Calculated properties

formula & symmetry & system & theory & result \\
\hline
TiSiO$_{4}$ & P2/c & - & vdW-DF-cx & calculated largest energy gap near the Fermi level 2.531 eV; calculated electronic gap between occupied and empty levels 2.531 eV \\
ZnNaSb & P4/nmm & (1 0 0) facet, 11.0 Å film & CHGNet 0.3.0 (machine-learned potential) & surface formation energy 0.13 J m-2 \\